Calculated properties

Ru (No. 194), pair of boron and nitrogen interstitials, supercell of 96 sites, d(B–N) = 2.49 Å, 3 host neighbors in common, CN(B–Ru) = 6, CN(N–Ru) = 6 by DFT-r2SCAN -> change in the relaxation volume on pairing 0.0 Å³, largest displacement of a host atom 0.18 Å, Bader charge of B -0.01 e, shortest B-Ru distance 2.00 Å, Bader charge of N -1.05 e, shortest N-Ru distance 1.93 Å
RuAl (No. 221), pair of nitrogen and oxygen interstitials, CsCl-type, 108 sites, 3.69 Å separation, no host atom shared as a neighbour, N surrounded by 2 Al and 4 Ru, O by 2 Al and 2 Ru by DFT-r2SCAN -> change in the relaxation volume on pairing 0.2 Å³, largest displacement of a host atom 0.34 Å, Bader charge of N -1.69 e, shortest N-Al distance 1.82 Å, Bader charge of O -1.42 e, shortest O-Al distance 1.81 Å
NiSi (Pnma), N-O pair (N off-centre on a vacant Ni site and O off-centre on a vacant Ni site), MnP type structure, 96-site supercell, 4.03 Å apart, on lattice sites 2.69 Å apart, sharing no host neighbours, N beside 3 Si and 1 Ni, O beside 3 Si by DFT-r2SCAN -> change in the relaxation volume on pairing -0.7 Å³, largest displacement of a host atom 0.33 Å, Bader charge of N -2.18 e, shortest N-Si distance 1.80 Å, displacement of N off the lattice site 1.02 Å, Bader charge of O -1.73 e
Mo (No. 229), Ta_Mo + O_i defect complex, 108-site cell, d_pair = 2.12 Å, 2 host neighbors in common, CN(O–Mo) = 3 by DFT-r2SCAN -> change in the relaxation volume on pairing 0.0 Å³, largest displacement of a host atom 0.37 Å, Bader charge of Ta 0.78 e, shortest Ta-Mo distance 2.77 Å, displacement of Ta off the lattice site 0.02 Å, Bader charge of O -1.30 e